{"formula": "Σ11 (77-1)/(-5-57)[1-10] asymmetric tilt grain boundary in diamond-cubic Ge", "xc": "r2SCAN", "remark": "not checked against measurements; a lower structure may exist; may depend on the cell's size", "grain boundary energy [J m-2]": 0.529, "excess volume per unit area [angstrom]": 0.13}
{"formula": "SiO2 on Si(001)", "case": "Si dangling bond (backed by three Si, a model of the Pb1 centre) near the interface, 0.6 Å into the Si from interface 2, total charge 0, reaction: Si-H + NH3 → Si-NH2 + H2", "xc": "r²SCAN+rVV10", "remark": "one path at one site in one model; an end point may not be fully relaxed; more than one step, with one saddle converged; the path dips below its start; not checked against measurements", "activation barrier in the forward direction [eV]": 0.83}
{"formula": "Si₀.₅Ge₀.₅(100)-(2×1), with one F on each dimer atom", "case": "etch step F2(g) → F (on a further Si) + F (on its neighbour Ge and a further Si), with the surface's Ge-Si parted (the first reaction of F2 near the Ge-Ge back bond of (*Ge)GeF3; once the site has reacted with 2 F2), 1.22 nm² cell", "xc": "HSE06-D3(BJ)//r²SCAN+rVV10", "remark": "not checked against measurements; one random arrangement of the alloy", "adsorption energy before reaction (negative if bound) [eV]": 0.02, "ΔE_rxn (separated reactants → product) [eV]": -5.51}
{"formula": "N on O's site with added H near the interface of amorphous SiO₂ on amorphous InGaZnO₄ (model 2)", "case": "1.5 Å into the amorphous InGaZnO4 from interface 1", "xc": "HISS", "remark": "one site in one model; an unsure charge correction; the passivant doesn't stay bonded at the defect; a nearby site is lower; a lower state of another sort isn't counted; includes a wider rearrangement of the stack; its depth differs with its charge; not checked against measurements", "energy required to remove the H atom to a free atom, with the Fermi level at the VBM of amorphous InGaZnO₄ [eV]": 7.12}
{"formula": "m-hafnium dioxide", "case": "Hᵢ center, charge 0, spin 1/2, about C1 symmetry, nucleus: Hf with 7 O at 2.05 to 2.26 Å and 1 H at 2.13 Å, 2.13 Å from the atom with the most spin", "xc": "r²SCAN on HSE06 geometries", "remark": "this charge is never the stable one", "spin-up minus spin-down electron count in the atom's Voronoi cell [electrons]": 0.047}
{"formula": "silicon nitride (Si₃N₄)", "case": "primary N recoil, β-Si3N4 structure, off the threefold axes, bonded to 3 Si, 182-atom cell at 0 K, kicked about 3° off [10-10], 74° from pointing at a bonded neighbour, on a line that passes 0.2 Å from the N atom 4.2 Å ahead, one trajectory after a recoil of 20.6 eV", "xc": "r²SCAN molecular dynamics", "E_kin of the PKA at 27.27 fs [eV]": 1.07, "E_kin of the PKA at 40.74 fs [eV]": 1.69, "E_kin of the PKA at 58.43 fs [eV]": 0.68, "E_kin of the PKA at 88.77 fs [eV]": 0.18, "E_kin of the PKA at 130.16 fs [eV]": 0.22, "E_kin of the PKA at 196.63 fs [eV]": 0.07}
{"formula": "silicon–carbon bond scission by the OH⁻ ion in water for SiC or SiCO modeled as the cluster Si(CH₂SiH₃)₂F-CH₂SiH₃", "case": "3 further explicit waters, etchant at 1 mol/L, associative path", "xc": "LC-ωPBE-D3(BJ)/SMD//B3LYP-D4", "remark": "this method missed its lab check", "Gibbs free energy of association of the separated reactants into the reactant complex at 25 °C [kJ/mol]": 35.3, "Gibbs energy of activation Δ‡G for TS1 measured from the isolated reactants (formation of the Si-O bond, 25 °C) [kJ/mol]": 56.2, "free energy ΔG of the reaction intermediate referenced to infinitely separated reactants (adduct, 25 °C) [kJ/mol]": 19.5, "ΔG‡(TS2) with respect to the separated reactants for Si–C scission with H transfer at 25 °C [kJ/mol]": 119.8, "ΔG(separated reactants → product complex) at 25 °C [kJ/mol]": -79.7}
{"formula": "low-density non-crystalline InGaZnO₄ (mass density 5.53 g/cm³)", "case": "O atom (bonded to 1 In and 2 Ga; 3.13 Å from the defect) at an O vacancy holding two H (charge 0; as two H on metals; the missing O was bonded to 3 In and 1 Ga; nearest metals Ga at 1.9 Å, In at 2.3 Å, In at 2.4 Å, In at 2.8 Å and In at 3.6 Å)", "xc": "r2SCAN", "remark": "not checked against measurements; a learned potential made the glass; includes a lasting rearrangement of the glass; with the core hole its sign may differ", "initial-state O 1s core-level shift (CLS) from the mean O binding energy in the defect-free film [eV]": 0.33, "change in the atom's initial-state O 1s binding energy on introducing the defect [eV]": -0.04}
{"formula": "an O vacancy in amorphous In-Ga-Zn oxide (In:Ga:Zn = 1:2:1)", "case": "171-atom sample no. 4", "xc": "DD-PBE0", "remark": "a learned potential made the glass; not checked against measurements; corrected for the glass's own relaxation", "macroscopic migration barrier, highest saddle on the easiest long-range path minus deepest-site energy, q = +2 [eV]": 1.87}
{"formula": "TiCp2 adsorbed on Al-terminated Al3Ti(110)", "xc": "rev-vdW-DF2", "remark": "a bond is so stretched that an adsorbate may be little more than its pieces; some starts fell apart, so it may be short-lived", "d_min(Ti–Al), adsorbate Ti to surface Al [angstrom]": 2.75, "d_min(C–Al), adsorbate C to surface Al [angstrom]": 2.29, "r_max(Ti–C), adsorbate-internal bonds [angstrom]": 2.44, "r_max(C–C), adsorbate-internal bonds [angstrom]": 1.43}
{"formula": "superlattice of alternating (001) layers of anatase TiO₂ and HfO₂", "case": "2 and 2 cation planes in turn, stress-free, space group P21/m, the ideal anatase cell's axes a ≤ b", "xc": "r²SCAN+rVV10", "remark": "this method missed its lab check", "soft phonon frequency for polarization along a [cm^-1]": 47, "soft-mode frequency (E ∥ b) [cm^-1]": 155, "soft-mode frequency along the c axis [cm^-1]": 300, "soft-mode fraction of the ionic dielectric constant along a": 0.26, "soft-mode share of the b-axis lattice permittivity": 0.12, "Δε_soft/ε_ion along c": 0.11}
{"formula": "the gas-phase dissociative ionization e⁻ + Zr(NH2)(NMe2)2 → Zr(NH2)(NMe2)⁺ + NMe2 + 2 e⁻", "xc": "r²SCAN-D4//ωB97X-D3(BJ)", "remark": "not checked against measurements", "thermodynamic threshold (T = 0 K) [eV]": 9.43}
{"formula": "anatase TiO2 with 1 La for Ti and 1 interstitial H in 8 formula units", "case": "lowest arrangement found, stress-free, space group P1", "xc": "r²SCAN+rVV10", "remark": "not checked against measurements", "shortest lattice parameter [angstrom]": 3.738, "median cell edge length [angstrom]": 3.750, "largest unit cell length [angstrom]": 10.473, "volume per formula unit [Å³]": 36.68, "maximum deviation of the atoms from their ideal crystallographic positions [angstrom]": 0.96}
{"formula": "HCl adsorbed on Si-terminated TiSi(210) (axes b < c < a)", "xc": "r²SCAN+rVV10//rev-vdW-DF2", "remark": "the same calculation in rev-vdW-DF2 missed its lab check", "adsorption energy, with more negative values meaning stronger binding [eV]": -0.51}
{"formula": "the reaction Ir(C2H4)2Cp(g) + 6 chd(g) → Ir(s) + 7 C6H6(g) + 7/2 H2(g) + 3 CH4(g)", "case": "chd: 1,3-cyclohexadiene", "xc": "r²SCAN+rVV10//rev-vdW-DF2", "remark": "this method missed its lab check, putting depositions too far uphill", "reaction energy (electronic) [eV]": -5.44, "ΔG at 200 °C with each gas at 1 bar [eV]": -9.93, "ΔG at 300 °C with each gas at 1 bar [eV]": -10.68, "ΔG at 400 °C with each gas at 1 bar [eV]": -11.45}
{"formula": "an isolated pair of neutral B and Ag atoms", "case": "lowest electronic state found, relative to the separate atoms", "xc": "scalar-relativistic r²SCAN", "remark": "not checked against measurements", "interatomic potential energy U(r) at r = 1.5 Å [eV]": 1.099, "interatomic potential energy U(r) at r = 1.6 Å [eV]": -0.305, "interatomic potential energy U(r) at r = 1.8 Å [eV]": -1.682}
{"formula": "dissociative ionization of gaseous Rh(PH₃) to Rh + PH₃⁺ + 2 e⁻ by electron impact", "xc": "PBE0-D3(BJ)//ωB97X-D3(BJ)", "remark": "not checked against measurements; a ground state's spin is unsure; an atom's spin-orbit lowering may be too small", "thermodynamic threshold (T = 0 K) [eV]": 11.53}
{"formula": "bixbyite indium sesquioxide", "sg": "#206", "case": "Zr_In–Vac_In, charge -2, on the In site with 6 O at 2.18 Å and the In site with 6 O at 2.13 to 2.23 Å, atom: O with 3 In at 2.04 to 2.13 Å, 2.5 Å from the defect", "xc": "HSE06 ΔSCF on r²SCAN geometries", "remark": "such values missed their lab check", "binding-energy shift of the O 1s photoemission peak from its position in the defect-free material [eV]": -1.54}
{"formula": "Mg/GaSe monolayer with one upper-face Se monovacancy (one Mg atom, no substrate)", "xc": "RPBE on r²SCAN+rVV10 geometries", "remark": "the same calculation in r2SCAN+rVV10 missed its lab check", "maximum binding energy over all sites, relative to the free atom (positive = bound) [eV]": 1.07, "penetration transition-state energy vs. free atom [eV]": 0.39, "energy at the global minimum site vs. adatom on the pristine sheet [eV]": -1.14, "transition-state energy for passing through the sheet, relative to an adatom on the pristine sheet [eV]": 0.32}
{"formula": "free-standing (010) slab of nonpolar orthorhombic (Pbcn) Hf₀.₅Zr₀.₅O₂ with 5 cation layers", "case": "indexed on a 4.9 × 5.7 × 5.2 Å cell, Hf and Zr in alternate planes, bare", "xc": "r²SCAN+rVV10", "remark": "not checked against measurements", "avg. cation Bader charge, cation layer no. 1 from higher-vacuum-level surface [e]": 2.60, "avg. cation Bader charge, cation layer no. 2 from higher-vacuum-level surface [e]": 2.67, "avg. cation Bader charge, cation layer no. 3 from higher-vacuum-level surface [e]": 2.68, "avg. cation Bader charge, cation layer no. 4 from higher-vacuum-level surface [e]": 2.67, "avg. cation Bader charge, cation layer no. 5 from higher-vacuum-level surface [e]": 2.60}
{"formula": "H₃O⁺-mediated Si–N hydrolysis in the SiN_x cluster model SiF₃-N(SiH₃)₂ in aqueous acid", "case": "3 further explicit waters, etchant at 1 mol/L, associative path", "xc": "LC-ωPBE-D3(BJ)/SMD//B3LYP-D4", "remark": "this method missed its lab check", "Gibbs free energy of association of the separated reactants into the reactant complex at 25 °C [kJ/mol]": 37.5, "Gibbs energy of activation Δ‡G for TS1 measured from the isolated reactants (formation of the Si-O bond, 25 °C) [kJ/mol]": 60.6, "ΔG for forming the first intermediate, an adduct, from the separate reactants at 25 °C [kJ/mol]": 54.5, "Gibbs free energy change from the separated reactants to the second intermediate, an adduct, at 25 °C [kJ/mol]": 58.7, "relative Gibbs energy of the third transition state (hydrogen transfer, 25 °C, separated reactants = 0) [kJ/mol]": 65.4, "Gibbs free energy of the third intermediate (adduct) relative to the separated reactants at 25 °C [kJ/mol]": 28.7}
{"formula": "F_O in orthorhombic Hf₀.₅Zr₀.₅O₂ between TiN(111) electrodes with 5.6 extra O per nm²", "case": "1.3 Å from the electrode's outer plane at interface 2, at a site bonded to 3 Ti + 1 Zr, 6.3×10¹³ per cm²", "xc": "PBEsol", "remark": "one site in one model", "defect-to-electrode electron transfer (Bader charge analysis)": 0.42, "net Bader charge of the F atom [e]": -0.84}
{"formula": "near-interfacial O vacancy in the Al₂O₃/In₀.₅Ga₀.₅As(001) heterostructure (As-terminated substrate)", "case": "5.2 Å into the amorphous Al2O3 from interface 1, the upper As-terminated (001) face of In0.5Ga0.5As against Al2O3, at a site bonded to 3 Al", "xc": "TASK", "remark": "one site in one model; shallow levels aren't counted", "stable charge state at the VBM of In₀.₅Ga₀.₅As [e]": 1, "q (E_F at In₀.₅Ga₀.₅As CBM) [e]": 0.00}
{"formula": "rutile germanium oxide", "sg": "#136", "case": "Ti_Ge center, charge 0, atom: O with 2 Ge at 1.88 to 1.90 Å and 1 Ti at 1.93 Å, 1.9 Å from the defect", "xc": "HSE06 ΔSCF on r²SCAN geometries", "remark": "such values missed their lab check", "binding-energy shift of the O 1s photoemission peak from its position in the defect-free material [eV]": -0.31}